Simulation summary

1. AuAgC4N4 (P2/c), As substituting for N (site 2 of 2), 1 in 16: MS0 (remark: doubtful: it includes the strain energy of another functional's geometry) substitution energy 2.24 eV
2. Zr₃WN₆ (Cmc2₁), point defect Nb(W), 1 out of 4: r²SCAN (remark: doubtful) substitution energy 0.59 eV
3. inverse perovskite Ba₃PbO, point defect As(Pb), 1 out of 7: SevenNet-l3i5 (machine-learned potential) substitution energy -0.47 eV
4. orthorhombic SrCuO₂, point defect Lu(Sr), 1 out of 8: HSE (remark: doubtful: the cells may differ in a second way, such as a distortion that only some of them made, so their differences needn't come from the stated change) substitution energy -1.61 eV